Compound  Symmetry  Theory  Remark  ΔE_mix vs. I-4m2 GaSn and I-4m2 InSn [meV/atom]
tetragonal In2GaSn3  I-4m2, no. 119  GGA-PBE  doubtful: the cell and its end members may not have kept one structure  10.81